Simulation summary

According to r2SCAN, GaMgSc in #194 has an energy of formation of -0.48 eV per atom.